Q: What does DFT-PBEsol give for Ru (biaxial ε∥ = +2.25%, (0001) plane) (remark: without LO-TO splitting)?
A: The highest-frequency Γ mode without LO–TO splitting is 271 cm⁻¹.

Task: estimate the MACE-MPA-0 (machine-learned potential) result for ordered GaAs0.5Sb0.5 [Pmm2] (+2.4% biaxial strain in (100), no Poisson relaxation).
Answer: strain energy 11.37 meV atom⁻¹ and average in-plane stress (tensile positive) 2.696 GPa

Q: What does GFN1-xTB (tight binding) give for AlB3N4 [Pmm2] (pressure: 1 GPa)?
A: The electron effective mass m* is 1.31 m_0.

Q: What does DFT-PBE give for TaVSi2 [Pmmm] (pressure: 10 GPa)?
A: The V/N is 13.7 Å^3/atom.

Task: estimate the HSE06@PBE result for Pb2KTlI6 [P4/mmm].
Answer: calculated min. direct gap 1.824 eV

Q: What does DFT-PBEsol give for SnCdCs2Br5Cl [Amm2] (pressure: 6 GPa)?
A: The longest Cl bond length in the first coordination shell is 2.592 Å and the change in cell volume is -14.62 %.

Task: estimate the DFT-PBE result for ordered GaP0.5As0.5 [P3m1].
Answer: electron effective mass m* 0.08 m_0

Q: What does DFT-PBE give for PbTiSrBaO6 [Pmm2] (biaxial ε∥ = +0.8%, (001) plane)?
A: The calculated band gap is 1.12 eV.

Task: estimate the rev-vdW-DF2 result for h-BN [P63/mmc] (at 2 GPa).
Answer: calculated band gap 3.25 eV
In experiments on BN (hexagonal, P63/mmc) at ambient pressure, the band gap is 5.9 eV (direct).

Task: estimate the DFT-PBE result for AgYOS [R3m].
Answer: electron effective mass m* 0.27 m_0

Task: estimate the DFT-PBEsol result for ZnMnS2 [P-3m1] (remark: not the ground state).
Answer: calculated band gap 0.00 eV

Task: estimate the TPSS result for ordered Mg0.4Cd0.6O [I-4m2].
Answer: calculated band gap 0.51 eV